formula	symmetry	case	method	remark	result
gas-phase reaction IrF6 + NH3 → IrF5(NH2) + HF	-	-	CCSD(T)//PBE0-D3(BJ)	not checked against measurements; the barrier from the reactants' complex may be much higher	enthalpy of activation at 298 K (one step, relative to separated reactants) 86.6 kJ mol⁻¹
Gd-doped rocksalt Al0.75Sc0.25N with 16.7% of the cation sites substituted	-	σ = 0, single SQS configuration, Al28Sc12Gd8N48	r²SCAN+rVV10	this method missed its lab check	energy difference from the wurtzite phase, E − E_wurtzite 192.2 meV per formula unit
reaction Sc(cyclo[CCHCHCHCH])* → Sc* + cyclo[CCHCHCHCH]* on Al/Sc-terminated Al3Sc(111) precovered with 10.3 N per nm²	-	cell cross-section 1.16 nm^2	rev-vdW-DF2	the barrier may be far too high, as the path may not begin at the reactant's lowest pose; the saddle has no imaginary mode on a rigid slab; the surface itself rearranges; the layer rearranges into a higher form than its reference, and a lower one may exist; may include a further rebuilding of the surface	scandium-carbon distance in the activated complex (bond being broken) 2.63 Å; ZPE(TS) − ZPE(reactant state) -0.05 eV
4H-SiC	P63mc, no. 186	Ag atom occupying a Si lattice site, most stable configuration of each charge state	hybrid DFT (HSE06)	not checked against measurements	formation energy change ΔE_form at the VBM for defect charge +1 and a -1.5% hydrostatic change in cell volume 178 meV; formation energy change ΔE_form at the VBM for defect charge +1 and a +1.5% hydrostatic change in cell volume -175 meV; ΔE_form (-2% biaxial strain, (001) plane, q = +1, E_F at VBM) 418 meV; ΔE_form (+2% biaxial strain, (001) plane, q = +1, E_F at VBM) -299 meV; formation energy at -1% strain under [100] uniaxial stress relative to the unstrained crystal, charge state +1, energetically most favourable orientation, Fermi level at the valence band maximum 99 meV; formation energy at +1% strain under [100] uniaxial stress relative to the unstrained crystal, charge state +1, energetically most favourable orientation, Fermi level at the valence band maximum -81 meV
m-ZrO2(-111) hydroxylated with 4.5 bridging OH nm⁻²	-	reaction Ru(tmm)(CO)3 → Ru(tmm)(CO)2* + CO (Ru(tmm)(CO)3 = tricarbonyl(trimethylenemethane)ruthenium) at a full inhibitor layer of 3-hexyne (bound by hexyne + H* → C6H11*; 3.0 per nm²), cell footprint 1.33 nm², gas pressure set to 10 Pa	transition-state theory on r²SCAN+rVV10	not checked against measurements; from a constrained structure, not a true saddle; the final products' energy is unknown; with estimated vibrations	common logarithm of the net per-site reaction rate in s⁻¹ at 150 °C, competition from other reactions ignored -47.3; common logarithm of the net per-site reaction rate in s⁻¹ at 250 °C, competition from other reactions ignored -38.4; common logarithm of the net per-site reaction rate in s⁻¹ at 350 °C, competition from other reactions ignored -32.4
LaSi2	I41/amd, no. 141	0.2 at.% La-rich	RPBE + transition-state theory with r²SCAN vibrations	the same calculation in r2SCAN missed its lab check on diffusion in compounds; leaves out a mechanism that could be faster; a lower path may exist	Arrhenius activation energy of the basal-plane mass-transport diffusion coefficient of Si (not the tracer coefficient) at 300 °C 0.42 eV; log10[D_Si (cm² s⁻¹)] for net mass transport, not tracer diffusion, at 100 °C, ⊥ c -9.7; log10[D_Si (cm² s⁻¹)] for net mass transport, not tracer diffusion, at 300 °C, ⊥ c -7.8; log10[D_Si (cm² s⁻¹)] for net mass transport, not tracer diffusion, at 400 °C, ⊥ c -7.2
germanium (space group Fd-3m) substitutionally doped with aluminum to 6.8×10²⁰ atoms/cm³ (1.56 atomic percent)	-	periodic neutral impurities, r2SCAN lattice of the undoped host	DFT (r2SCAN)	-	average relative change in lattice parameter for an unconstrained cell 0.047 %; lattice strain Δa/a_0 normalised by the number of dopant atoms per unit volume 0.69 Å^3
reaction Ru(tmm)* → Ru* + tmm* on Ru/Si-terminated CsCl-type RuSi(110)	-	tmm: trimethylenemethane	rev-vdW-DF2	this method missed its lab check	E_a from the adsorbed reactant 1.83 eV
F_O defect in amorphous InGaZnO4 with a low mass density of 5.24 g cm⁻³	-	O site, pre-defect bonds 1.84/1.84 Å to Ga and 2.04 Å to Zn, E_F = E_C, vs. ½F2 and ½O2	HSE06 (relaxed in HSE06)	a learned potential made the glass; not checked against measurements; one site in one model; the ion has left its site, so it's more like an interstitial near a neutral vacancy	E_f (q = -1) 0.52 eV
pristine copper (111) substrate	-	Cl atom (bonded to P; one of 3 alike) of intact adsorbed PCl3, adsorption density 1.14 nm⁻²	PBEsol ΔSCF on r²SCAN+rVV10 geometries	its lab check passed, but had no case like this; at best metastable, as a reacted form is lower	Cl 2p3/2 core-level binding energy relative to E_F (calibrated against one experimental peak) 199.23 eV
amorphous SiO2 with 4.1 OH per nm²	-	reaction Mo(PhEt)2 → Mo(PhEt)* + PhEt (Mo(PhEt)2 = bis(ethylbenzene)molybdenum), 1.45 nm² cell	HSE06-D3(BJ)//r²SCAN+rVV10	r2SCAN+rVV10 missed its lab check on barriers; a lower path may exist; from a constrained structure, not a true saddle; one patch of a glass that a learned potential made; the slab has a lower form	surface reaction barrier starting from the adsorbed state 2.49 eV; E_TS − E(separated reactants) 1.17 eV
amorphous In-Ga-Zn oxide (In:Ga:Zn = 2:1:2)	-	O atom (bonded to 2 In and 1 Zn at 2.00 to 2.10 Å), defect-free, quenched sample 1	r²SCAN with semicore states	such values missed their lab check; a learned potential made the glass	¹⁷O quadrupolar coupling constant C_Q -3.13 MHz
PtAg3	Pm-3m, no. 221	relaxed using the r2SCAN functional	r²SCAN + SOC	-	average Fermi velocity 10.2 ×10⁵ m/s
indium zinc oxide (amorphous, 1 In per 1 Zn)	-	In atom (neighbours O at 2.15, 2.19, 2.20, 2.21, 2.21 and 2.29 Å; nearest metal Zn at 2.98 Å; 5.6 Å from the defect) at an O vacancy (charge +1; the missing O was bonded to 2 In and 1 Zn; nearest metals In at 2.0 Å, Zn at 2.1 Å, In at 2.3 Å, In at 3.1 Å and Zn at 3.8 Å)	HSE06 on r²SCAN geometries	a learned potential made the glass; it may ionize in a larger cell; this form is never the stable one in HSE06	s contribution to the local spin moment in the PAW sphere 0.002 electrons; p-projected spin density integrated over the atomic PAW sphere 0.001 electrons; local d spin magnetization in the PAW sphere 0.000 electrons
BaCuSb	P63/mmc	r2SCAN structure	r²SCAN + SOC	without dispersion, so weakly bound layers or chains may lie too far apart; its Fermi surface is small, so slight doping could change this greatly; it has a gap, or nearly one, in some functional, so may be no metal	average Fermi velocity 3.43 ×10⁵ m/s
wet-chemical oxidation of silicon by an aqueous HCl/H2O2 mixture as modeled at the Si-Si bond of the Si(SiH3)(OH)2-SiH3 cluster	-	3 extra explicit H2O, preassociated etchant at 1 mol/L, multistep oxidation	ωB97M-V/C-PCM//B3LYP-D4	this method missed its lab check; in ωB97M-V/SMD it lies below a neighboring minimum, so is no barrier from that side	ΔG_TS1 referenced to the separate reactants (Si–O bond making and H transfer, T = 25 °C) 50.0 kJ mol⁻¹